DFT results

Ta2BP (No. 194) by PET-OMAD-S (machine-learned potential) -> bulk modulus B_0 216 GPa
ZnSnBi2 (No. 122) by LDA -> bulk modulus B_0 44 GPa
CaLaPd6Au4 (No. 71) by r2SCAN -> bulk modulus B_0 127 GPa
GaAl2Sb3 (No. 21) by PET-OMAD-S (machine-learned potential) -> bulk modulus B_0 48 GPa
YLaRu2Sn2 (P4mm) by MACE-MPA-0 (machine-learned potential) -> bulk modulus B_0 64 GPa
TiNbC (No. 109) by SevenNet-l3i5 (machine-learned potential) -> bulk modulus B_0 131 GPa
BaLaNi2Bi2 (No. 164) by HISS -> bulk modulus B_0 64 GPa
CdZn4SeTe4 (No. 160) by PET-MAD-S 1.6 (machine-learned potential) -> bulk modulus B_0 46 GPa
Ti2MoNi (No. 123) by PET-OMAD-S (machine-learned potential) -> bulk modulus B_0 161 GPa
W2TaAl3 (Cmmm) by PBEsol -> bulk modulus B_0 193 GPa
Ag2CdGeTe4 (I-4) by PBEsol -> bulk modulus B_0 46 GPa
ScPdZnSn (No. 216) by HSE06 -> bulk modulus B_0 101 GPa
Ni2CuIn (No. 119) by PBEsol -> bulk modulus B_0 164 GPa
LiFeZr2O6 (No. 146) by Hartree-Fock -> bulk modulus B_0 155 GPa
Cd6ZnS7 (R3m) by PBEsol -> bulk modulus B_0 63 GPa
K2NaLiZn2S4 (No. 21) by PET-OMAD-S (machine-learned potential) -> bulk modulus B_0 29 GPa
ScRh2Ni (No. 123) by HSE06 -> bulk modulus B_0 189 GPa
Fe6Al3VSi2 (Cmmm) by HSE06 -> bulk modulus B_0 242 GPa
Pb4CoCuAg2N2 (No. 139) by SevenNet-l3i5 (machine-learned potential) -> bulk modulus B_0 62 GPa
CaAuMnSi2 (No. 119) by N12 -> bulk modulus B_0 91 GPa
ZnSiO3 (Amm2) by PBEsol -> bulk modulus B_0 109 GPa [lab value: ZnSiO3 (ilmenite): bulk modulus 216 GPa (K' assumed 4, static compression XRD)]
TaNbW2C2 (No. 6) by SevenNet-0 (machine-learned potential) -> bulk modulus B_0 271 GPa
CoNi3 (No. 166) by EAM (force field) -> bulk modulus B_0 183 GPa
Cd4SbAsCl2 (No. 82) by PBEsol -> bulk modulus B_0 32 GPa